Calculations on Cu at the (11-22)[1-100] symmetric tilt grain boundary in hcp Ru (1.06 solute atoms per nm²) with GGA-PBEsol (remark: the same calculation in r2SCAN missed its lab check) yield a min. E<sub>seg</sub>, E(most stable segregation site) − E(most stable site in bulk Ru) of -0.27 eV.